{"compound": "Cs5Nb2S4Cl9", "space_group": "Immm", "method": "r2SCANh", "calculated widest gap near the Fermi level [eV]": 2.748, "calculated gap between filled and empty levels [eV]": 2.748}
{"compound": "CaPtAuAl2", "space_group": "No. 129", "system": "V_Ca^{0} defect, 30 atoms per supercell", "method": "r2SCAN", "mean outward shift of the defect site's first shell of neighbours [Å]": -0.021, "largest shift of a host atom [Å]": 0.098}
{"compound": "Ba4GaO", "space_group": "No. 31", "system": "V_O^{0} defect, 24 atoms per supercell", "method": "r2SCAN+D3(BJ)", "density of states within about 0.4 eV of the Fermi level [states/eV per atom]": 0.888}
{"compound": "IrPtGe2", "space_group": "No. 11", "system": "(010) face, 3.7 Å slab", "method": "r2SCAN+SOC", "remark": "doubtful: it includes the strain energy of another functional's geometry", "surface energy [J/m²]": 1.1}